{"formula": "AgCuHgGeSe₄", "sg": "I4̄", "case": "In_{Hg} defect, 1-in-4 replacement", "xc": "GGA-PBEsol", "energy of substitution [eV]": -0.29}
{"formula": "AgCuIn₄", "sg": "Cccm", "case": "Pd_{Cu} defect, 1-in-6 replacement", "xc": "r2SCAN+rVV10", "remark": "doubtful", "energy of substitution [eV]": -1.33}
{"formula": "hcp Al", "case": "Sn_{Al} defect, 1-in-48 replacement", "xc": "GGA-PBEsol", "remark": "doubtful", "energy of substitution [eV]": 0.67}
{"formula": "TaNiAgAl", "sg": "F-43m", "case": "Co substituting for Ni, 1 in 8", "xc": "GGA-PBEsol", "energy of substitution [eV]": -0.03}
{"formula": "Sr₂Rh₅Zn₅", "sg": "Pmmm", "case": "Ca_{Sr} defect (next to 12 Rh and 6 Zn), 1-in-4 replacement", "xc": "HSE06 hybrid DFT", "remark": "doubtful: it includes the strain energy of another functional's geometry", "energy of substitution [eV]": -0.05}
{"formula": "Y₃IrPd₂Al₃", "sg": "P31m", "case": "Pt_{Pd} defect, 1-in-6 replacement", "xc": "r2SCAN meta-GGA", "energy of substitution [eV]": -0.94}
{"formula": "AuIn2", "sg": "Fm-3m", "case": "Mg substituting for Au, 1 in 8", "xc": "HSE06 hybrid DFT", "remark": "doubtful", "energy of substitution [eV]": 1.24}
{"formula": "rhombohedral Bi", "sg": "R3̄m", "case": "Rh_{Bi} defect, 1-in-32 replacement", "xc": "r2SCAN meta-GGA", "energy of substitution [eV]": 0.99}
{"formula": "Ti₃Co₂", "sg": "P4/mmm", "case": "Fe_{Co} defect (13-fold site), 1-in-16 replacement", "xc": "SevenNet-0 (machine-learned potential)", "energy of substitution [eV]": 0.07}
{"formula": "Cu₂CdGeTe₄", "sg": "I4̄2m", "case": "Hg_{Cu} defect, 1-in-8 replacement", "xc": "r2SCAN+SOC", "remark": "doubtful: it includes the strain energy of another functional's geometry", "energy of substitution [eV]": 0.48}
{"formula": "HfNb₂Ti₃C₆", "sg": "C2/m", "case": "Si_{C} defect (site 2 of 2), 1-in-18 replacement", "xc": "GGA-PBEsol", "energy of substitution [eV]": 2.96}
{"formula": "H₆PNO₄", "sg": "I4̄2d", "case": "Si_{P} defect, 1-in-4 replacement", "xc": "SevenNet-l3i5 (machine-learned potential)", "remark": "doubtful: it relaxed to a cell whose proportions differ from the given one's by over 8%", "energy of substitution [eV]": 0.36}
{"formula": "MnFe₂ZnN", "sg": "P4/mmm", "case": "Cd_{Fe} defect, 1-in-12 replacement", "xc": "mBEEF", "remark": "doubtful: it includes the strain energy of another functional's geometry", "energy of substitution [eV]": 2.18}
{"formula": "Ba₂AgZn₄Al₃", "sg": "P4̄m2", "case": "Cd_{Ag} defect, 1-in-4 replacement", "xc": "HSE06 hybrid DFT", "energy of substitution [eV]": -0.01}
{"formula": "KMo2O2Cl7", "sg": "C2/c", "case": "Se substituting for Cl (site 4 of 4), 1 in 14", "xc": "WC", "remark": "doubtful: it includes the strain energy of another functional's geometry", "energy of substitution [eV]": 1.66}
{"formula": "9R-BaRuO₃", "case": "Zn_{Ru} defect (site 2 of 2), 1-in-6 replacement", "xc": "GGA-PBEsol", "energy of substitution [eV]": -0.04}
{"formula": "V₃Mo₃B₄", "sg": "C2", "case": "Cr_{V} defect (6-fold site), 1-in-9 replacement", "xc": "HSE06 hybrid DFT", "remark": "doubtful: it includes the strain energy of another functional's geometry", "energy of substitution [eV]": 2.18}
{"formula": "FePtPd2Ni4", "sg": "Pmmm", "case": "Au substituting for Ni (next to 4 Ni, 4 Pd and 4 Pt), 1 in 16", "xc": "TM", "remark": "doubtful: it includes the strain energy of another functional's geometry", "energy of substitution [eV]": 0.33}
{"formula": "ZrSn4S10", "case": "P substituting for S (site 2 of 5) in a sheet, 1 in 20", "xc": "optB86b-vdW", "remark": "doubtful: it includes the strain energy of another functional's geometry", "energy of substitution [eV]": 2.46}
{"formula": "beta-GaS", "sg": "P63/mmc", "case": "Ni substituting for S, 1 in 16", "xc": "SevenNet-l3i5 (machine-learned potential)", "remark": "doubtful: it includes the strain energy of another functional's geometry", "energy of substitution [eV]": 2.75}
{"formula": "SrCa₃Rh", "sg": "R3̄m", "case": "Cd_{Ca} defect, 1-in-21 replacement", "xc": "GGA-PBEsol", "energy of substitution [eV]": 0.16}
{"formula": "L12 Fe3Pt", "sg": "Pm-3m", "case": "Pd substituting for Pt, 1 in 8", "xc": "r2SCAN meta-GGA", "energy of substitution [eV]": 0.67}
{"formula": "NbW₆Mo", "sg": "Cmmm", "case": "Hf_{Nb} defect, 1-in-4 replacement", "xc": "HSE06 hybrid DFT", "energy of substitution [eV]": 0.62}
{"formula": "In₂Ga₃AlAs₆", "sg": "P4̄m2", "case": "Sn_{Ga} defect (site 2 of 2), 1-in-6 replacement", "xc": "HSE06 hybrid DFT", "remark": "doubtful: it includes the strain energy of another functional's geometry", "energy of substitution [eV]": 1.56}